Calculated properties

- monoclinic hafnium oxide, Os-for-Hf substitution, spin magnetic moments of 2 and 3 μB in charge states +2 and +1, respectively: r2SCAN + one-dimensional multiphonon theory with HSE06 coupling (remark: a lower electronic state was found; the carrier changes its orbital on the way; the host also self-traps holes; from an extrapolated curve; other routes probably dominate; such values missed their lab check badly, and real capture can be far faster) hole trapping cross-section at room temperature, direct multiphonon mechanism, trap charge +1 before capture 3.6e-19 cm²